Compound & Symmetry & Case & Theory & Remark & Result \\
\hline
clean Pt(111) & - & O atom (in C4H10AlO; bonded to C and Al, and to Pt of the surface) of the adsorbed product of the step AlMe2(OiPr) → AlMe(OiPr)* + Me*, adsorbed at an areal density of 0.94/nm² & r2SCAN on r2SCAN+rVV10 geometries & the program warned about the relaxation's electronic state; the product may have lower forms & Bader charge of O (ground state) -1.25 e; Bader charge of O (with the core hole, counting its charge) -0.79 e; adsorbate's gain of Bader electrons with the core hole (which overstates the charge transfer) 0.51 \\
α-cristobalite SiO₂(101) surface with 4.9 single silanol groups per nm² & - & gain peak (mostly the O-H stretch of hydrogen-bonded OH bonded to Ge) in the infrared difference spectrum (after less before, reacting groups only, field normal to the surface, 20 cm-1 line width) of the step Ge-O-H* + HfCl4 → Ge-O-HfCl3* + HCl (earlier: GeCl4 binds at O-H and loses Cl as HCl, then H2O replaces the grafted group's Cl with OH, releasing HCl (three times)), in-plane cell area of 1.6 nm² & r2SCAN+rVV10 & such values missed their lab check in r2SCAN+rVV10; the product may have lower forms & harmonic wavenumber 3281 cm-1 \\
hydrolytic cleavage of the silicon–oxygen bond of the SiO₂ model compound SiF₃-OSiH₃ by H2O in an aqueous medium & - & 2 additional explicit water molecules, pure water, associative mechanism & ωB97M-V/SMD//B3LYP-D4 & this method missed its lab check & Gibbs energy of the fourth transition state relative to the separated reactants (Si-O breaks, 25 °C) 31.9 kJ/mol; Gibbs energy of the product complex relative to the separated reactants (25 °C) 27.5 kJ/mol \\
α-Al2O3 & R-3c & interstitial Ni, net spin 0 μB at charge 0 and 1 μB at charge -1 & DFT (r2SCAN) & one charge is never the lowest (negative U); from an extrapolated curve; such barriers missed their lab check, and real ones can be far lower & classical capture barrier from the configuration-coordinate curves (electron capture at charge 0) 0.36 eV; Marcus capture barrier (electron capture at charge 0) 0.35 eV \\
clean Au(111) & - & band of the umbrella of CH3 bonded to N (one mode per cell) at the reacting site after the step SiMe3(NMe2) → SiMe3* + NMe2*, in-plane cell area of 1.2 nm² & rev-vdW-DF2 & such values missed their lab check in r2SCAN+rVV10; the real surface's full reconstruction is left out; the product may have lower forms & harmonic wavenumber 1367 cm-1 \\
reaction Ni(CH₂CHCH₂)₂* + H* → Ni(CH₂CHCH₂)* + CH₃CHCH₂* on Al/Ni-terminated NiAl(110) precovered with 10.7 H per nm² & - & in-plane cell area 0.94 nm² & RPBE//rev-vdW-DF2 & the layer rearranges into a higher form than its reference, and a lower one may exist; the clean surface was searched harder than the layer & energy of the transition state less that on the clean surface, both relative to the gas 0.95 eV \\
O(2×2)/Ru(0001) surface with hcp-site O at 1/4 ML coverage & - & C atom (bonded to 3 H and Si; one of 3 alike) of intact adsorbed SiMe3(OH), adsorbed at an areal density of 0.99/nm² & r2SCAN on r2SCAN+rVV10 geometries & - & Bader charge of C (ground state) -0.77 e; range of the initial-state C 1s shifts over the like atoms (highest less lowest) 0.14 eV \\
single Cl adatom on bare rutile TiO2(110) & - & - & rev-vdW-DF2 & the same calculation in r2SCAN+rVV10 missed its lab check on barriers; depends on the slab's thickness & hopping diffusion barrier in the easiest direction 0.408 eV; hopping diffusion barrier in the second easiest direction 0.923 eV \\